DFT results

## 2H delafossite CuAlO2, (11-20) surface, 4.3 Å film
optB88-vdW results
VBM depth below vacuum: 5.05 eV

## Sn2SSe3 (Cm)
PBE+D3(BJ) results
theoretical minimum direct band gap: 0.844 eV

## ferroelectric LiTaO3 (R3c), (11-20) surface, 7.8 Å film
SevenNet-l3i5 (machine-learned potential) results
surface energy σ: 1.21 J/m²

## Hf3SiO8 (Cmmm)
PBE0@PBE results
theoretical minimum direct band gap: 5.384 eV

## SiGe2S6 (C2)
DFT-PBEsol results
mean bond length at the Si site for 4-fold coordination: 2.144 angstrom
mean bond length at the Ge site for 4-fold coordination: 2.241 angstrom

## Li3As (Fm-3m), (110) surface, 15.2 Å film
PBE+D3(BJ) results
remark: doubtful: it includes the strain energy of another functional's geometry
surface energy σ: 1.02 J/m²

## CdSe, slab model of the (10-10) surface, about 11 Å thick
HSE03 results
theoretical band-gap energy: 1.93 eV

## SrAgAs (P63/mmc), neutral arsenic antisite on the silver site, 24-atom cell, from the pure elements
WC results
remark: doubtful: it includes the strain energy of another functional's geometry
energy of formation: 0.64 eV

## ordered Ge0.5Si0.5O2 (C2221)
DFT-PBEsol results
lattice parameter a: 7.065 angstrom
unit-cell parameter b: 7.071 angstrom
c: 7.007 angstrom

## TaWMo10 (I4/mmm)
optB88-vdW results
remark: doubtful: it includes the strain energy of another functional's geometry
ΔE_f: -0.03 eV per atom

## GaAl3PSbAs2 (Pm)
PET-OMAD-S (machine-learned potential) results
bulk elastic modulus: 64 GPa

## InGaSSe (R3m), chlorine atom occupying a sulfur lattice site (next to 3 In), 1 in 8
r2SCAN+D3(BJ) results
remark: doubtful: the moment doesn't fit the electron count, so bands are partly filled on this k-mesh
net μ_spin per cell: 0.711 μB
largest local magnetic moment (spin contribution): 0.055 μB